Calculated properties

magnesium tin oxide (MgSn5O6) in #6, isolated sheet, 1-layer-thick film
functional: revTPSS
remark: doubtful
E_vac − E_CBM: 2.18 eV

WSSe in #160, isolated sheet, 1-layer-thick film
functional: LDA
remark: doubtful
E_vac − E_CBM: 4.22 eV

ZrSSe, isolated sheet
functional: r2SCAN+rVV10
remark: doubtful
E_vac − E_CBM: 5.10 eV

aluminum nitride (AlN), (11-20) surface, 9.3-Å-thick slab
functional: PBE
E_vac − E_CBM: 2.84 eV
measured: AlN (wurtzite, P63mc): electron affinity 1.9 eV (298 K)

ordered Ge0.5Si0.5O2 in #113, (100) surface, 6.5-Å-thick slab
functional: PBE
E_vac − E_CBM: 5.53 eV

In6TeSe3S2, isolated sheet
functional: r2SCAN+D4
remark: doubtful
E_vac − E_CBM: 4.42 eV

CdI2-type HfSe2, isolated sheet, 3-layer slab
functional: r2SCAN
E_vac − E_CBM: 5.07 eV

molysite (FeCl3), isolated sheet, 1-layer-thick film
functional: rVV10
remark: not the ground state
E_vac − E_CBM: 6.88 eV